First-principles data

Within PBEsol on r2SCAN+rVV10 geometries, a (001)-cut slab of θ-Al<sub>2</sub>O<sub>3</sub> (C2/m) with 6 cationic layers and vacuum on both sides (planes indexed in a 11.8 × 2.9 × 5.6 Å lattice, (2×1) surface mesh, loading of 1 H<sub>2</sub>O/34 Å² on each face) (remark: not checked against measurements; sensitive to the arrangement of H) is found to have a magnitude of the difference between its faces' vacuum levels of 0.00 eV.
The 24 In atoms in low-density a-InGaZnO<sub>4</sub> (ρ = 4.75 g/cm³) (quenched structure 3, no defects) was studied in LAK on r2SCAN geometries (remark: such values missed their lab check, which had only other elements; a learned potential made the glass), where its mean size of the quadrupole coupling C_Q of ¹¹⁵In (over all) equals 202 MHz, its mean size of the quadrupole coupling C_Q of ¹¹⁵In (over the 3 bonded to 4 O) equals 291 MHz, its mean size of the quadrupole coupling C_Q of ¹¹⁵In (over the 17 bonded to 5 O) equals 190 MHz and its mean size of the quadrupole coupling C_Q of ¹¹⁵In (over the 4 bonded to 6 O) equals 189 MHz.
monoclinic (P21/c) HfO2 (clamped to the polar phase's (011) plane at -2% biaxial strain, in its own lowest orientation) was studied in PBEsol (remark: not checked against measurements), where its energy relative to the polar Pca21 film equals -51.7 meV per formula unit.
Within r2SCAN+rVV10//rev-vdW-DF2, the CH<sub>3</sub>C(CH<sub>2</sub>)NC(CH<sub>3</sub>)N adsorbate on the Al/Ni-terminated NiAl(110) facet (remark: the same calculation in rev-vdW-DF2 missed its lab check) is found to have a formation energy (against CH4(g), NH3(g) and H2(g)) of 5.47 eV.
The etch step *AlF + *F → AlF2(g) (the Al is an adatom, and takes F from the terrace) on Al(111) with a terrace F coverage of 8.2 nm⁻² (simulation cell with a 1.10 nm² cross-section parallel to the surface) was studied in r2SCAN+rVV10 (remark: other bonds change too; the initial surface has a lower form; the open-shell product is less sure), where its zero-point correction to the reaction energy (to the separated products) equals -0.05 eV.
Within B2GP-PLYP-D3(BJ)//ωB97X-D3(BJ), the gas-phase dissociative ionization e⁻ + IrCp(PH3) → Ir(PH3) + Cp⁺ + 2 e⁻ (remark: not checked against measurements) is found to have a thermochemical threshold energy at 0 K of 11.48 eV.
Within r2SCAN, a Ga atom (bonded to 4 O; 2.87 Å from the defect) at interstitial H (charge -1; as H on metal; nearest metals Ga at 1.6 Å, Ga at 2.5 Å, In at 2.7 Å, Ga at 2.9 Å and Ga at 3.4 Å) in amorphous InGaZnO_x (In/Ga/Zn molar ratio 1/4/1) (remark: not checked against measurements; a learned potential made the glass; usually not the lowest form at this charge; without the cell's charged background, about 0.2 eV higher per unit of positive charge; with the core hole its sign may differ) is found to have an initial-state Ga 1s binding-energy shift (relative to its element's mean in the defect-free film) of -0.27 eV and an initial-state Ga 1s binding-energy shift (relative to the same atom without the defect) of -0.23 eV.
the gas-phase dissociation HfCpH⁻ → HfH⁻ + Cp was studied in ωB97M-V//ωB97X-D3(BJ) (remark: not checked against measurements), where its dissociation energy at 0 K equals 4.63 eV.
Within CCSD(T)//ωB97X-D3(BJ), the loss of CO from IrF(CO) to give IrF in the gas phase (remark: not checked against measurements; includes a large, rough spin-orbit shift) is found to have a bond dissociation energy at 0 K of 2.76 eV.
An N atom (bonded to 2 C and Si; one of 3 alike) of intact adsorbed SiH(NMe2)3 on bare Ir(111) (coverage 0.98 per nm²) was studied in PBEsol ΔSCF on r2SCAN+rVV10 geometries (remark: not checked against measurements; at best metastable, as a reacted form is lower), where its core-level N 1s binding-energy shift (relative to N bonded to 2 C and Si in gaseous SiH(NMe2)3, after adding the adsorbate-free surface's work function) equals 0.58 eV.
gaseous LuI (name: lutetium monoiodide) was studied in binary-encounter-Bethe (BEB) theory on Hartree-Fock orbitals with an ωB97M-V threshold (remark: not checked against measurements; Hartree-Fock's electronic state may differ from DFT's), where its peak total electron-impact ionization cross section equals 10.7 Å² and its electron energy at the peak of the ionization cross section equals 51 eV.
Within BEEF-vdW on rev-vdW-DF2 geometries, an ordered monolayer of the thiol C6H6S (R-SH → RS* + H*, R = phenyl, H* on a surface anion) on uncoated Cu<sub>2</sub>O(111) substrate (remark: not checked against measurements; a non-stoichiometric surface may be more stable; a small difference, which magnifies errors; at one density or more, the molecules pull a cation off the surface, and may etch it; at one density or more, includes a rearrangement of the surface) is found to have a reaction energy per added molecule (on going from 3.23 to 4.84 per nm², negative if favourable) of -1.0 eV.
the transition state of the gas-phase ligand metathesis of GeH<sub>4</sub> with Zn(C<sub>2</sub>H<sub>5</sub>)<sub>2</sub> yielding GeH<sub>3</sub>CH<sub>2</sub>CH<sub>3</sub> and ZnH(C<sub>2</sub>H<sub>5</sub>) (reaction path with 2S+1 = 1) was studied in ωB97X-D3(BJ), where its Ge-H distance (breaking bond) equals 1.88 Å, its Ge-H Mayer bond order (breaking bond) equals 0.32, its Zn-C distance (breaking bond) equals 2.15 Å, its Zn-C Mayer bond order (breaking bond) equals 0.55, its Ge-C distance (forming bond) equals 2.40 Å and its Ge-C Mayer bond order (forming bond) equals 0.44.
Within r2SCAN+rVV10, Al<sub>0.67</sub>Sc<sub>0.33</sub>N:Gd (4.17 cat%), layered hexagonal structure with the layers fixed flat (fully relaxed Al<sub>30</sub>Sc<sub>16</sub>Gd<sub>2</sub>N<sub>48</sub> supercell, one special quasi-random structure) (remark: the same calculation in HSE06 missed its lab check; 4f levels left out) is found to have a theoretical band gap (counting any defect levels) of 1.65 eV.
an isolated Ni⁰–I⁰ atom pair (lowest-energy electronic state found) was studied in scalar-relativistic r2SCAN, where its highest occupied orbital energy (2.2 Å apart) equals -5.46 eV.
The reaction MoO2Cl2 → MoOCl2* + O* (dissociative adsorption) on clean (0001) surface of Ru (cell cross-section 1.01 nm² parallel to the surface) was studied in rev-vdW-DF2//r2SCAN+rVV10 (remark: r2SCAN+rVV10 missed its lab check on barriers; a higher saddle may lie on the way; the saddle covers only a later part of the step; the saddle may be that of another motion), where its activation barrier (from the adsorbed state) equals 0.60 eV and its transition-state energy (relative to the separated reactants) equals -2.53 eV.